Simulation summary

We ran DFT (PBEsol) on ordered Ge$_{0.5}$Si$_{0.5}$O$_2$ (No. 216) (at 1.5 GPa) and found that its frequency of the lowest Γ-point optical mode (negative values denote imaginary frequencies) is -140.3 cm^-1 and its mean high-frequency relative permittivity is 2.165. When Ir$_4$Cd (No. 166) (biaxially strained by +0.75% in the (0001) plane) is calculated with DFT (PBEsol), the calculated VBM–CBM gap is 0.0 eV. We ran SevenNet-l3i5 (machine-learned potential) on ordered Al0.5In0.5GaO3 (R3) and found that its stiffness matrix element C44 is 74.95 GPa, its Poisson's ratio (Voigt–Reuss–Hill average) is 0.304, its longitudinal wave velocity of the polycrystalline aggregate is 7.067 km s⁻¹, its polycrystalline shear wave velocity is 3.753 km s⁻¹ and its θ$_D$ from elastic constants is 572.0 K. We ran DFT (PBE) on HfZrSn$_2$S$_8$ (No. 12) and found that its volume per atom is 24 Å³ per atom. We ran PET-OMAD-S (machine-learned potential) on YAl7N8 (P4/mmm) and found that its volume per atom is 9 Å³ per atom. We ran TPSS on ordered Cd$_{0.5}$Zn$_{0.5}$S (No. 160) and found that its calculated VBM–CBM gap is 1.5 eV. We ran TPSS on Hf$_2$TaNbN$_4$ (No. 187) (P$\bar{6}$m2 site ordering, fraction of unlike pairs = 40%) (remark: doubtful: it includes the strain energy of another functional's geometry) and found that its E − E(P3m1 order, 20% unlike pairs) is 4.478 meV/atom. We ran MACE-MPA-0 (machine-learned potential) on HfZrGe2O8 (I-4) (-3% uniaxial strain along [001]) and found that its volume per atom is 11 Å³ per atom. When BaSr$_2$Mn$_2$O$_5$ (No. 71) is calculated with DFT (r2SCAN), the largest atomic spin magnetic moment is 3.770 Bohr magnetons. When CdZnSSe (No. 25) is calculated with DFT (PBEsol), the m$_e$* is 0.10 m0. When an ultrathin sheet of ordered Ta$_{0.5}$Nb$_{0.5}$Te$_2$ is calculated with RPBE, the calculated VBM–CBM gap is 0.0 eV. When Co$_2$RuSi (No. 225) (in the unit cell of Co$_2$MnSi) is calculated with WC, the magnetization M is 0.8 μB/atom. We ran DFT (r2SCAN) on La$_2$RuAlO$_6$ (No. 87) and found that its mean density of states in a window of roughly ±0.2 eV centred on E$_F$ is 0.379 states/eV per atom, its spin polarization near E$_F$ is -99.74 % and its largest atomic spin magnetic moment is 0.761 Bohr magnetons. We ran DFT (PBEsol) on YCu$_2$PS$_2$ (No. 139) and found that its volume per atom is 20 Å³ per atom. When L12 TiPt3 (Pm-3m) is calculated with DFT (PBEsol), the formation enthalpy is -0.9 eV/atom. We ran DFT (PBEsol) on MnFeCo$_3$Ni$_3$ (No. 99) (biaxially strained by +1.5% in the (001) plane) and found that its volume per atom is 11 Å³ per atom.